{"formula": "silver carbonate", "sg": "No. 143", "xc": "PBE+D3", "net magnetic moment μ [μB/atom]": 0.00}
{"formula": "double perovskite Cs2NaMoCl6", "xc": "DFT-PBE", "net magnetic moment μ [μB/atom]": 0.00}
{"formula": "LaNiP", "sg": "I41md", "xc": "DFT-PBE", "net magnetic moment μ [μB/atom]": 0.00}
{"formula": "shortite Na2Ca2(CO3)3", "xc": "PBE0", "net magnetic moment μ [μB/atom]": 0.00}
{"formula": "lithium hexafluoroantimonate", "sg": "No. 149", "xc": "DFT-PBE", "net magnetic moment μ [μB/atom]": 0.00}
{"formula": "Al3CrO6", "sg": "No. 12", "xc": "r2SCAN+U", "net magnetic moment μ [μB/atom]": 0.00}
{"formula": "La2Ru3Zn14", "sg": "No. 166", "xc": "DFT-r2SCAN", "net magnetic moment μ [μB/atom]": 0.00}
{"formula": "Mn2Pt", "sg": "No. 62", "xc": "DFT-r2SCAN", "net magnetic moment μ [μB/atom]": 0.00}
{"formula": "Sc2CBr2", "sg": "P-3m1", "xc": "r2SCAN+D4", "net magnetic moment μ [μB/atom]": 0.00}
{"formula": "ordered Cd0.75Zn0.25Se", "sg": "No. 121", "xc": "r2SCAN+rVV10", "net magnetic moment μ [μB/atom]": 0.00}
{"formula": "KCu4Te4", "sg": "No. 51", "xc": "DFT-r2SCAN", "net magnetic moment μ [μB/atom]": 0.00}
{"formula": "B2 HfIr", "sg": "Pm-3m", "xc": "DFT-PBE", "net magnetic moment μ [μB/atom]": 0.00}